DFT results

When tetragonal manganese dioxide (MnO2) [P42nm, tetragonal] is calculated with rSCAN, the net magnetic moment μ is 0.00 μB/atom. We ran DFT-PBEsol on rhombohedral LiMgZnMn3O8 [R3m, rhombohedral] (-2.25% biaxial strain in the (0001) plane) and found that its net magnetic moment μ is 0.57 μB/atom. When orthorhombic iron monoantimonide (FeSb) [Cmcm, orthorhombic] (+1% biaxial strain in the (001) plane) is calculated with DFT-PBE, the net magnetic moment μ is 0.00 μB/atom. When cubic Ni2AgCu [Fm-3m, cubic] is calculated with DFT-PBE, the net magnetic moment μ is 0.10 μB/atom. We ran DFT-PBEsol on tetragonal Co3Ni3Cd2N2 [P-4m2, tetragonal] and found that its net magnetic moment μ is 0.37 μB/atom. When cubic triiron silicide (Fe3Si) [Fm-3m, cubic] is calculated with DFT-PBE, the net magnetic moment μ is 1.24 μB/atom. Measurements on it find a saturation moment per atom of 1.15 μB (D0_3, polycrystal, 300 K, MPMS magnetometry). We ran DFT (LDA) on cubic Sr2HfFeO6 [Fm-3m, cubic] and found that its net magnetic moment μ is 0.20 μB/atom. When a 2D slab of Mn2PBiS6 is calculated with DFT-PBE, the net magnetic moment μ is 0.80 μB/atom. We ran DFT (LDA) on monoclinic BiFe2SbO6 [Cm, monoclinic] (+2% biaxial strain in the (100) plane) and found that its net magnetic moment μ is 0.99 μB/atom. When hexagonal Mo3ReS6Se2 [P-6m2, hexagonal] (+1.5% uniaxial strain along [1-100]) is calculated with PBE+D3(BJ), the net magnetic moment μ is 0.04 μB/atom. We ran RPBE on orthorhombic MnFePtNi [Pmm2, orthorhombic] (remark: doubtful) and found that its net magnetic moment μ is 0.00 μB/atom. When Ba2LaRuO6 [C2/m] is calculated with vdW-DF-cx, the net magnetic moment μ is 0.30 μB/atom. We ran DFT-PBE on tetragonal Sr2RuSnO6 [P4/mbm, tetragonal] and found that its net magnetic moment μ is 0.20 μB/atom. When tetragonal Ti2CoCu [P4/mmm, tetragonal] (+6.75% shear strain between [100] and [001]) is calculated with BLYP (remark: doubtful), the net magnetic moment μ is 0.00 μB/atom. We ran AM05 on tetragonal Sr2TiRuO6 [I4/m, tetragonal] (+1.6% biaxial strain in the (001) plane, other dimensions held) and found that its net magnetic moment μ is 0.19 μB/atom. We ran DFT-PBE on orthorhombic SrEuAl8 [Cmmm, orthorhombic] (-1.5% biaxial strain in the (001) plane) and found that its net magnetic moment μ is 0.69 μB/atom. When cubic cobalt (Co) [Fm-3m, cubic] (spins ferromagnetic) is calculated with RPBE, the net magnetic moment μ is 1.64 μB/atom. In experiments on Co (fcc, Fm-3m), the saturation moment per atom is 1.7 μB (bulk phase value). We ran DFT-PBE on orthorhombic ZrFeAl [Amm2, orthorhombic] and found that its net magnetic moment μ is 0.41 μB/atom. When LiV2O4 [Fd-3m] (started as Imma) is calculated with DFT-PBE, the net magnetic moment μ is 0.40 μB/atom. We ran WC on kagome LuMn6Sn6 [P6/mmm, hexagonal] (+2% biaxial strain in the (0001) plane, other dimensions held) and found that its net magnetic moment μ is 1.07 μB/atom. When monoclinic sodium nickel oxide is calculated with DFT-PBEsol, the net magnetic moment μ is 0.25 μB/atom. When monoclinic chromium(II) iodide (CrI2) [P21, monoclinic] (+4.5% biaxial strain in the (010) plane, other dimensions held) is calculated with SCAN, the net magnetic moment μ is 0.00 μB/atom. When tetragonal Sr2TiMoO6 [I4/m, tetragonal] (-4.5% uniaxial strain along [100], other dimensions held) is calculated with DFT-PBE (remark: doubtful), the net magnetic moment μ is 0.00 μB/atom. When Sr3V2ReO9 [C2] is calculated with PBE+U, the net magnetic moment μ is 0.00 μB/atom. When orthorhombic manganese(III) oxide (Mn2O3) [Cmcm, orthorhombic] is calculated with DFT-PBEsol, the net magnetic moment μ is 1.51 μB/atom. We ran DFT-PBE on orthorhombic BaNiSn4 [Pnma, orthorhombic] and found that its net magnetic moment μ is 0.00 μB/atom. We ran HSEsol on rhombohedral InVO3 [R32, rhombohedral] and found that its net magnetic moment μ is 0.40 μB/atom. We ran rVV10 on MoReTe4 [P-6m2] (at 1 GPa) and found that its net magnetic moment μ is 0.09 μB/atom. We ran PBE+U on rhombohedral Rb2FeSe2O6 [R-3m, rhombohedral] and found that its net magnetic moment μ is 0.00 μB/atom. When cubic Al2Mo [Fm-3m, cubic] (on the lattice of Al2Cu) is calculated with DFT-PBE (remark: doubtful), the net magnetic moment μ is 0.12 μB/atom. When cubic iron (Fe) [Fm-3m, cubic] is calculated with DFT-PBEsol (remark: doubtful), the net magnetic moment μ is 0.42 μB/atom. In the lab, Fe (Im-3m) shows a saturation moment per atom of 2.22 μB (ground state). When monoclinic Na2NiTiO4 [P2/m, monoclinic] (+1.5% biaxial strain in the (100) plane, other dimensions held) is calculated with DFT-PBE, the net magnetic moment μ is 0.25 μB/atom.